Formula; Symmetry; Theory; Volume [Å³/atom]
Ba2ScNpO6; Fm-3m; DFT-r2SCAN; 15.3
CuMg₂WO₆; P1; r2SCAN+U; 11.0
BaMgSiS₄; P2₁/m; DFT-r2SCAN; 23.8
LiAgInF₆; P4₂nm; DFT-r2SCAN; 13.0
YRhF6; R-3; DFT-r2SCAN; 14.7
Ac3O4I; P4/mmm; DFT-r2SCAN; 23.2
Ba₈InGa₂; C2/m; DFT-r2SCAN; 44.7
NaCa₂LaS₄; P2/m; DFT-r2SCAN; 24.1
Na4ThS4; C2/m; r2SCAN+rVV10; 26.3
(NH₄)₂Co[B₆O₇(OH)₆]₂·4H₂O; P1̄; r2SCAN+U+rVV10; 8.1
La4SiSbSe2; P2/m; r2SCAN+rVV10; 30.6
LiAlSbS4; Imma; DFT-r2SCAN; 20.2